Task: estimate the GGA-PBEsol result for P substituting for Ge in Si3CGe2 [Imm2] (25% P).
Answer: near-Fermi-level density of states (DOS, window half-width ≈ 0.4 eV) 0.152 states/eV per atom

Q: What does GGA-PBE give for a neutral N vacancy (next to 1 Mg and 3 Ru) in MgRuN2 [R3m] (28-atom cell)?
A: The near-Fermi-level density of states (DOS, window half-width ≈ 0.4 eV) is 0.498 states/eV per atom.

Task: estimate the GGA-PBEsol result for O substituting for P in Cu2HfP2 [P-3m1] (1 in 12).
Answer: near-Fermi-level density of states (DOS, window half-width ≈ 0.4 eV) 0.187 states/eV per atom

Q: What does r²SCAN give for B2 MgSc [Pm-3m]?
A: The near-Fermi-level density of states (DOS, window half-width ≈ 0.4 eV) is 1.003 states/eV per atom.

Q: What does GGA-PBEsol give for tetragonal AgCuIn4 [I422] (remark: doubtful)?
A: The near-Fermi-level density of states (DOS, window half-width ≈ 0.4 eV) is 0.377 states/eV per atom.

Q: What does GGA-PBE give for tetragonal TaW3CN3 [P4mm]?
A: The near-Fermi-level density of states (DOS, window half-width ≈ 0.4 eV) is 0.390 states/eV per atom.

Task: estimate the GFN1-xTB (tight binding) result for Sn on the Pt site (next to 6 Se) in trigonal Pt3S2Se4 [P-3m1] (1/12 substitution).
Answer: near-Fermi-level density of states (DOS, window half-width ≈ 0.4 eV) 0.295 states/eV per atom

Q: What does PBE+D3(BJ) give for monoclinic ordered Hf0.25Zr0.25Ti0.5Se2 [P2/m]?
A: The near-Fermi-level density of states (DOS, window half-width ≈ 0.4 eV) is 0.253 states/eV per atom.

Q: What does GGA-PBE give for a neutral Ti vacancy (site 1 of 3) in Ti3IrSi4 [Pm] (32-atom cell)?
A: The near-Fermi-level density of states (DOS, window half-width ≈ 0.4 eV) is 0.559 states/eV per atom.

Q: What does GGA-PBE give for Li on the Mg site in orthorhombic MgScB4 [Pmmm] (1/4 substitution)?
A: The near-Fermi-level density of states (DOS, window half-width ≈ 0.4 eV) is 0.190 states/eV per atom.

Q: What does LDA give for MnVO3 [R3c]?
A: The near-Fermi-level density of states (DOS, window half-width ≈ 0.4 eV) is 0.661 states/eV per atom, the spin polarisation near the Fermi level is 64.23 % and the maximum site-projected spin moment is 4.296 μ_B.

Q: What does GGA-PBEsol give for Pb on the Al site (site 1 of 4) in orthorhombic Ti3Al5 [Pmmm] (1/20 substitution)?
A: The near-Fermi-level density of states (DOS, window half-width ≈ 0.4 eV) is 0.590 states/eV per atom.